Compound; Space group; Theory; Energy of formation [eV/atom]
Ba-Y-Ag-Bi compound Ba2YAg3Bi4; P-4m2; r2SCAN+rVV10; -0.60